DFT results

* SrRh2B2 (strontium rhodium boride) [Fddd], (001) facet, Rh-terminated, with SrB2 beneath: DFT-r2SCAN work function Φ 3.02 eV